First-principles data

r2SCAN+U+rVV10 run on PdCrCl6 (No. 13) finished: maximum local magnetic moment = 2.74 μB, net magnetization = 0.00 T, energetic preference for ferromagnetism over the lowest-lying alternative ordering = -11 meV per magnetic atom
PBE run on ScAsS (No. 129) finished: volume per atom = 18.4 A^3/atom
HSE06 run on BaSn2IF5 (No. 51) finished: theoretical Eg^dir = 3.32 eV
r²SCAN run on epsilon-Ag2V4O11 (C2/m) finished: E_f = -2.10 eV/atom
r2SCAN+U run on LuMnFeO4 (No. 160) finished: theoretical Eg^dir = 1.39 eV
r²SCAN run on Zr2CoP (No. 11) finished: E_f = -0.95 eV/atom
r²SCAN run on NaGeOsO5 (No. 15) finished: volume per atom = 12.1 A^3/atom
PBEsol against the same mixture run on Zr2AlN (P63/mmc), compare: mixture finished: ΔE vs. competing-phase mixture (PBEsol) = 22 meV atom⁻¹
r2SCAN+rVV10 run on Mg2AlV2O6 (No. 12) finished: net spin moment = 0.00 μB/atom
r²SCAN run on LiMgRhSi (No. 216) finished: theoretical density = 4.96 g/cc, atomisation energy per atom = 3.88 eV/atom, N(EF) = 0.40 per eV per atom
HSE06 run on Mg2BeSe3 (Cmc21) finished: theoretical Eg^dir = 3.95 eV
vdW-DF-cx run on LiPb2TaO5 (P4mm) finished: E_f = -2.02 eV/atom